Simulation summary

[binary-encounter-Bethe (BEB) theory on G0W0 levels//ωB97X-D3(BJ)] gaseous C7F8, name: octafluorotoluene (remark: this method missed its lab check): peak total electron-impact ionization cross section = 19.9 Å²
[binary-encounter-Bethe (BEB) theory on G0W0 levels//ωB97X-D3(BJ)] gaseous BCl2(acac), name: (acetylacetonato)dichloroborane (remark: this method missed its lab check): peak total electron-impact ionization cross section = 23.6 Å²
[binary-encounter-Bethe (BEB) theory on G0W0 levels//ωB97X-D3(BJ)] gaseous Co(NH2)(chd), name: amido(1,3-cyclohexadiene)cobalt (remark: not checked against measurements; a ground state's spin is unsure): peak total electron-impact ionization cross section = 22.5 Å², electron energy at the peak of the ionization cross section = 81 eV
[binary-encounter-Bethe (BEB) theory on Hartree-Fock orbitals with an ωB97M-V threshold] gaseous Zn(EtCp)2, name: bis(ethylcyclopentadienyl)zinc (remark: this method missed its lab check): peak total electron-impact ionization cross section = 34.7 Å²
[binary-encounter-Bethe (BEB) theory on Hartree-Fock orbitals with an ωB97M-V threshold] gaseous Si(NMe2)2(OiPr), name: bis(dimethylamido)(isopropoxo)silicon (remark: this method missed its lab check): peak total electron-impact ionization cross section = 27.5 Å²
[binary-encounter-Bethe (BEB) theory on G0W0 levels//ωB97X-D3(BJ)] gaseous P(OEt)2, name: diethoxophosphorus (remark: this method missed its lab check): peak total electron-impact ionization cross section = 18.4 Å²
[binary-encounter-Bethe (BEB) theory on G0W0 levels//ωB97X-D3(BJ)] gaseous SiF4(NH3), name: amminetetrafluorosilicon (remark: this method missed its lab check): peak total electron-impact ionization cross section = 9.82 Å²
[binary-encounter-Bethe (BEB) theory on G0W0 levels//ωB97X-D3(BJ)] gaseous LaCl3(NMe3), name: trichloro(trimethylamine)lanthanum (remark: not checked against measurements): peak total electron-impact ionization cross section = 27.0 Å², electron energy at the peak of the ionization cross section = 70 eV
[binary-encounter-Bethe (BEB) theory on Hartree-Fock orbitals with an ωB97M-V threshold] gaseous AlCl3(NH3), name: amminetrichloroaluminium (remark: this method missed its lab check): peak total electron-impact ionization cross section = 14.6 Å²
[binary-encounter-Bethe (BEB) theory on Hartree-Fock orbitals with an ωB97M-V threshold] gaseous AlF2(NH2), name: amidodifluoroaluminium (remark: this method missed its lab check): peak total electron-impact ionization cross section = 6.41 Å²
[binary-encounter-Bethe (BEB) theory on G0W0 levels//ωB97X-D3(BJ)] gaseous FNO2, name: nitryl fluoride (remark: this method missed its lab check): peak total electron-impact ionization cross section = 5.47 Å²
[binary-encounter-Bethe (BEB) theory on G0W0 levels//ωB97X-D3(BJ)] gaseous GaMe3(thf), name: trimethyl(tetrahydrofuran)gallium (remark: this method missed its lab check): peak total electron-impact ionization cross section = 25.9 Å²
[binary-encounter-Bethe (BEB) theory on G0W0 levels//ωB97X-D3(BJ)] gaseous TiCl2(NH3), name: amminedichlorotitanium (remark: not checked against measurements): peak total electron-impact ionization cross section = 14.8 Å², electron energy at the peak of the ionization cross section = 69 eV
[binary-encounter-Bethe (BEB) theory on G0W0 levels//ωB97X-D3(BJ)] gaseous MoF4(NH2), name: amidotetrafluoromolybdenum (remark: not checked against measurements): peak total electron-impact ionization cross section = 11.7 Å², electron energy at the peak of the ionization cross section = 106 eV
[binary-encounter-Bethe (BEB) theory on G0W0 levels//ωB97X-D3(BJ)] gaseous SnF4(NCMe), name: (acetonitrile)tetrafluorotin (remark: this method missed its lab check): peak total electron-impact ionization cross section = 13.6 Å²
[binary-encounter-Bethe (BEB) theory on Hartree-Fock orbitals with an ωB97M-V threshold] gaseous ZnMe(iBu), name: isobutyl(methyl)zinc (remark: this method missed its lab check): peak total electron-impact ionization cross section = 16.6 Å²
[binary-encounter-Bethe (BEB) theory on Hartree-Fock orbitals with an ωB97M-V threshold] gaseous InClBr, name: bromochloroindium (remark: this method missed its lab check): peak total electron-impact ionization cross section = 10.9 Å²
[binary-encounter-Bethe (BEB) theory on G0W0 levels//ωB97X-D3(BJ)] gaseous SiOF, name: fluorooxosilicon (remark: this method missed its lab check): peak total electron-impact ionization cross section = 5.52 Å²
[binary-encounter-Bethe (BEB) theory on G0W0 levels//ωB97X-D3(BJ)] gaseous BH2(tBu), name: (tert-butyl)borane (remark: this method missed its lab check): peak total electron-impact ionization cross section = 14.5 Å²
[binary-encounter-Bethe (BEB) theory on G0W0 levels//ωB97X-D3(BJ)] gaseous TiCl2I, name: dichloroiodotitanium (remark: not checked against measurements): peak total electron-impact ionization cross section = 15.5 Å², electron energy at the peak of the ionization cross section = 64 eV
[binary-encounter-Bethe (BEB) theory on G0W0 levels//ωB97X-D3(BJ)] gaseous GeF4(NMe3), name: tetrafluoro(trimethylamine)germanium (remark: this method missed its lab check): peak total electron-impact ionization cross section = 17.5 Å²
[binary-encounter-Bethe (BEB) theory on G0W0 levels//ωB97X-D3(BJ)] gaseous CuMe, name: methylcopper (remark: not checked against measurements): peak total electron-impact ionization cross section = 7.55 Å², electron energy at the peak of the ionization cross section = 95 eV
[binary-encounter-Bethe (BEB) theory on Hartree-Fock orbitals with an ωB97M-V threshold] gaseous Fe(chd)(CO)3, name: tricarbonyl(1,3-cyclohexadiene)iron (remark: not checked against measurements; its ionization threshold is unsure): peak total electron-impact ionization cross section = 23.2 Å², electron energy at the peak of the ionization cross section = 90 eV
[binary-encounter-Bethe (BEB) theory on G0W0 levels//ωB97X-D3(BJ)] gaseous SiMe2(NCO), name: (isocyanato)dimethylsilicon (remark: this method missed its lab check): peak total electron-impact ionization cross section = 14.2 Å²